Computed values

vacuum-separated HfO2 (001) slab containing 6 cation planes and constructed from the non-centrosymmetric orthorhombic structure (space group Pca2_1), polar axis: c, cell area: 26 Å², H2O uptake: 2 per face per cell, face labels: as-cut polarization
functional: r²SCAN on r²SCAN+rVV10 geometries
remark: not checked against measurements
E(parent bulk) − E(monoclinic P21/c bulk): 61.7 meV per cation

cubic Y2O3, Cu incorporated on the Y sublattice, energetically preferred configuration in each charge state
functional: r2SCAN meta-GGA
remark: its two charges lie on unlike sites or axes; not checked against measurements
acceptor level (0/-) above Ev: 1.33 eV
shift per unit pressure of the (0/-1) defect level measured from the valence band edge, ET − EV: 57 meV/GPa
pressure coefficient of EC − ε(0/-1): -30 meV/GPa

surface-bound Ta(CO) on aluminum-terminated Al3Ta(110)
functional: rev-vdW-DF2
d_min(Ta–Al), adsorbate Ta to surface Al: 2.59 Å
shortest Ta-Ta bond length at the adsorbate/surface interface: 2.64 Å
d_min(C–Al), adsorbate C to surface Al: 2.30 Å
d_min(O–Al), adsorbate O to surface Al: 1.89 Å
Ta–C bond length in the adsorbate: 1.96 Å
C–O bond length in the adsorbate: 1.28 Å

Si0.5Ge0.5(100)-(2×1), with one H on each dimer atom, after replacing 6.5 H per nm² by Br, reaction H(surface) + 1/2 Br2(g) → Br(surface) + 1/2 H2(g), simulation cell with a 1.23 nm² cross-section parallel to the surface
functional: HSE06//r²SCAN+rVV10
remark: r2SCAN+rVV10 missed its lab check on metals; one random arrangement of the alloy
average reaction energy from zero to this coverage: -1.14 eV

V_O + NH complex near the a-HfO2/a-In2O3 interface, 2.4 Å from interface 1 on the amorphous In2O3 side
functional: r2SCAN meta-GGA
remark: one site in one model; a lower structure may be missing; the passivant doesn't stay bonded at the defect; includes a wider rearrangement of the stack; not checked against measurements
passivation reaction energy (negative if exothermic) exchanging atoms with N2 molecules and H2 molecules, Fermi level at mid-gap of amorphous In2O3: 1.44 eV
ΔE for passivation by NH3 with H2 released, negative if exothermic, EF at mid-gap of a-In2O3: 2.43 eV

vacuum-separated Hf0.5Zr0.5O2 (100) slab containing 6 cation planes and constructed from the non-centrosymmetric orthorhombic structure (space group Pca2_1), polar axis c, Hf and Zr in alternate planes, 1×2 cell, bare, doped with 1 Si for Hf per 51 Å² cell, dopants in the outermost cation layer at the face with the lower vacuum level before doping
functional: LDA on r²SCAN+rVV10 geometries
remark: the same calculation in r2SCAN+rVV10 missed its lab check; the doped film is only metastable; includes the doped film's leaving its phase with the dopants in the middle
seg. energy vs. mid-slab position (negative = favourable): -0.220 eV per Si

(0001) facet of a graphite crystal, one impact of a neutral 30 eV Ar atom, incident along the normal, aimed at a point 0.1 Å from the middle of the widest gap between the top atoms, on a line that passes 1.32 Å from C at the top and 1.36 Å from C at the top, slab at 0 K
functional: r²SCAN molecular dynamics
remark: one trajectory, not a mean
maximum penetration depth of Ar below the topmost surface atom (negative if above it): -0.77 Å
minimum projectile–C distance along the trajectory: 1.87 Å
maximum recoil energy of any C target atom: 2.47 eV

monoclinic ZrO2, Re incorporated on the Zr sublattice, total magnetic moment 2 μB for q = -1 and 1 μB for q = -2, metastable configuration at q = -1
functional: HISS
remark: one charge is never the lowest (negative U); the spin is unsure; a lower electronic state was found; such values missed their lab check
vertical excitation energy from the defect level to the CBM, initial charge state -2: 1.64 eV

Ir(cyclo-CCHCHCHCH)(CH2CHCHCH2)* → Ir(CH2CHCHCH2)* + cyclo-CCHCHCHCH* on Ir(111)
functional: RPBE//rev-vdW-DF2
remark: this method puts whole depositions too far uphill
reaction energy for separately adsorbed reactants and products: 0.20 eV

amorphous indium zinc oxide with an atomic In:Zn ratio of 5:1, In atom (bonded to 6 O; to 5 O without the defect; 2.92 Å from the defect) at interstitial H (charge -1; as a hydroxyl; nearest metals Zn at 2.5 Å, In at 2.6 Å, In at 2.8 Å, In at 2.9 Å and In at 2.9 Å)
functional: LAK on r²SCAN geometries
remark: such values missed their lab check, which had only other elements; a learned potential made the glass; it may ionize in a larger cell; metals trap two of the electrons, and in HSE06 such forms are almost never as stable as charge +1; includes a lasting rearrangement of the glass
¹¹⁵In NMR quadrupolar coupling parameter C_Q: -196 MHz

Mo (Im-3m), free-standing 1.1 nm thick (100) film, 7 atomic layers, with 10.1 H atoms/nm² adsorbed in an ordered layer on the top face, 300 K, current along [011]
functional: PBEsol on rescaled r²SCAN geometries
remark: not checked against measurements
ballistic electrical conductance per unit width with a rigid -0.2 eV shift of the Fermi level: 12.4 G₀/nm
ballistic electrical conductance per unit width with a rigid -0.1 eV shift of the Fermi level: 12.7 G₀/nm
ballistic electrical conductance per unit width with a rigid +0.1 eV shift of the Fermi level: 12.4 G₀/nm
ballistic electrical conductance per unit width with a rigid +0.2 eV shift of the Fermi level: 11.7 G₀/nm

Ru(0001) precovered with 1/4 ML O in hcp hollow sites (2×2) after adsorption of 15.9 F atoms per nm², reaction F(g) → F(surface), simulation cell with a 1.01 nm² cross-section parallel to the surface
functional: rev-vdW-DF2//r²SCAN+rVV10
remark: r2SCAN+rVV10 missed its lab check; a rebuilt layer, which a real surface needn't reach
average reaction energy from zero to this coverage: -3.53 eV

amorphous gallium zinc oxide with an atomic Ga:Zn ratio of 5:1, O atom (bonded to 3 Ga; 3.21 Å from the defect) at an O vacancy (charge 0; the missing O was bonded to 3 Ga; nearest metals Ga at 1.6 Å, Ga at 1.6 Å, Ga at 2.3 Å, Ga at 3.3 Å and Ga at 3.7 Å)
functional: LAK on r²SCAN geometries
remark: such values missed their lab check; a learned potential made the glass
C_Q (e²qQ/h) of ¹⁷O: 4.18 MHz

4H-SiC (P63mc), Mg on Si's site next to interstitial H, 4H polytype, charge -1, on the Si site with 4 C at 1.88 to 1.89 Å, atom: Mg with 1 H at 1.73 Å and 4 C at 2.00 to 2.55 Å, part of the defect
functional: r²SCAN ΔSCF
remark: such values missed their lab check, which had only other elements; the frozen core may make Mg's shifts 10 to 20% too large
Mg 2p XPS chemical shift vs. Mg on the Si site (q = -2): 1.08 eV
Mg 2p initial-state CLS vs. Mg_Si (q = -2): 1.07 eV
Mg 2p XPS shift due to final-state effects (referenced to magnesium substituting for silicon in the -2 charge state): 0.01 eV

inward hopping of H at the Rh (111) facet, the most weakly bound atom of an adsorbed layer of 14.2 H atoms/nm² (8 per cell), with the others left on the surface, from its most stable site on the surface to that up to 2.15 Å deep, no tunneling
functional: RPBE + harmonic transition-state theory on rescaled rev-vdW-DF2 geometries and vibrations
remark: not checked against measurements
common logarithm of the first-order rate constant (s⁻¹) at 200 °C: 4.8
common logarithm of the first-order rate constant (s⁻¹) at 300 °C: 6.2
common logarithm of the first-order rate constant (s⁻¹) at 400 °C: 7.2

gas-phase ion-pair formation e⁻ + Sc(vinyl)Cl2 → Sc(vinyl)Cl⁺ + Cl⁻ + e⁻
functional: CCSD(T)//ωB97X-D3(BJ)
remark: not checked against measurements
thermodynamic energy threshold E_thr at 0 K: 8.19 eV